* Mo₂SSe₃, two-dimensional crystal: DFT (r2SCAN) (remark: doubtful) conduction band minimum below the vacuum level 4.28 eV
* tungsten molybdenum telluride (WMoTe₄), two-dimensional crystal: DFT-PBE conduction band minimum below the vacuum level 3.72 eV
* Mn2PSbS6, sheet, on the lattice of Mn2PAsS6: DFT-PBE (remark: doubtful) conduction band minimum below the vacuum level 4.76 eV
* bismuth telluride (Bi₂Te₃), two-dimensional crystal: DFT-PBE conduction band minimum below the vacuum level 4.51 eV
* tungsten sulfide (WS₂), two-dimensional crystal, +3% uniaxial strain along the shortest lattice vector: DFT-PBE conduction band minimum below the vacuum level 4.08 eV
* InSbSeTe₂, two-dimensional crystal: DFT-PBE (remark: doubtful) conduction band minimum below the vacuum level 4.84 eV
* gallium selenide (GaSe), two-dimensional crystal: r²SCAN+D3(BJ) conduction band minimum below the vacuum level 3.49 eV
* ZnHgBr4, sheet, +3.6% biaxial strain in its plane: HSE06@PBE conduction band minimum below the vacuum level 4.51 eV
* P2Te2S, sheet: DFT (r2SCAN) conduction band minimum below the vacuum level 3.81 eV
* molybdenum selenide (MoSe₂), two-dimensional crystal: DFT-PBE conduction band minimum below the vacuum level 3.90 eV
* AsBrZr, two-dimensional crystal: DFT-PBEsol (remark: doubtful) conduction band minimum below the vacuum level 3.56 eV
* Ge2SeTe, sheet: rev-vdW-DF2 conduction band minimum below the vacuum level 3.87 eV
* tin sulfide (SnS₂), two-dimensional crystal, isotropic in-plane strain of +4%: DFT-PBEsol conduction band minimum below the vacuum level 5.39 eV
* P, two-dimensional crystal, +0.8% uniaxial strain along the shortest lattice vector: DFT (r2SCAN) conduction band minimum below the vacuum level 4.17 eV
* silver indium iodide (AgInI₂), two-dimensional crystal, -1.6% uniaxial strain along the shortest lattice vector: DFT-PBE conduction band minimum below the vacuum level 3.44 eV
* tungsten molybdenum sulfide (WMo₂S₆), two-dimensional crystal, isotropic in-plane strain of +2.4%: DFT-PBE conduction band minimum below the vacuum level 4.62 eV
* Bi2Sb2Se3TeS2, sheet: DFT-PBEsol (remark: doubtful) conduction band minimum below the vacuum level 5.15 eV
* SSeSn₂, two-dimensional crystal: DFT-PBE conduction band minimum below the vacuum level 3.16 eV
* CSeW, two-dimensional crystal, isotropic in-plane strain of +3%: DFT-PBE conduction band minimum below the vacuum level 4.14 eV
* Ge₂S₃Se, two-dimensional crystal: DFT (r2SCAN) (remark: doubtful) conduction band minimum below the vacuum level 5.62 eV
* SSeW, two-dimensional crystal: DFT-PBE (remark: doubtful) conduction band minimum below the vacuum level 4.10 eV
* GeO₂Ti₂, two-dimensional crystal: optB88-vdW conduction band minimum below the vacuum level 5.24 eV
* MoSSe, sheet, -1.5% biaxial strain in its plane: DFT (r2SCAN) conduction band minimum below the vacuum level 4.00 eV
* cadmium chloride (CdCl₂), two-dimensional crystal, uniaxial strain of +3% in the sheet plane, transverse to the shortest primitive vector: revTPSS conduction band minimum below the vacuum level 3.91 eV